When Hf2Ag7Au [Amm2, orthorhombic] is calculated with r²SCAN+SOC (remark: doubtful: it includes the strain energy of another functional's geometry), the ΔEf is 0.02 eV atom⁻¹. We ran r²SCAN+rVV10 on SrNiAl2 [Cmcm, orthorhombic] and found that its ΔEf is -0.44 eV atom⁻¹. We ran vdW-DF2 on Pt5NiGeSi2 [I-4m2, tetragonal] (remark: doubtful: it includes the strain energy of another functional's geometry) and found that its ΔEf is -0.30 eV atom⁻¹. When Mg12Sc [I4/mmm, tetragonal] is calculated with PBEsol, the ΔEf is 0.05 eV atom⁻¹. When H4Hg2N2BrCl [Pmm2, orthorhombic] is calculated with rev-vdW-DF2, the ΔEf is -0.36 eV atom⁻¹. When VCu7Ru [Imm2, orthorhombic] is calculated with MACE-MPA-0 (machine-learned potential), the ΔEf is 0.11 eV atom⁻¹. When Pt2CuIn4 [R-3m] is calculated with PET-OMAD-S (machine-learned potential), the ΔEf is -0.31 eV atom⁻¹. We ran MACE-MPA-0 (machine-learned potential) on Pb2GeO4 [Pmc21, orthorhombic] (remark: doubtful: it relaxed to a cell whose proportions differ from the given one's by over 8%) and found that its ΔEf is -1.23 eV atom⁻¹.